Simulation summary

| Formula | Case | Functional | Remark | EB(W 4f7/2) (EF = 0, calibrated to one experimental line) [eV] | ΔEB(W 4f7/2) relative to the substrate line [eV] | W 4f7/2 initial-state shift vs. the substrate line [eV] | ΔBE_final(W 4f7/2) vs. substrate peak [eV] |
|---|---|---|---|---|---|---|---|
| bare W(110) slab | surface W atom (bonded to 10 W, and to Cl of the adsorbate; level with the adsorbate-free surface's top heavy atom; one of 3 alike) beside reacted SiMe3Cl (split into C3H9Si (on W) and Cl (on W)), coverage 0.88 per nm² | r2SCAN ΔSCF on r2SCAN+rVV10 geometries | its lab check passed, but had no case like this; other products may be lower | 31.23 | -0.16 | 0.02 | -0.18 |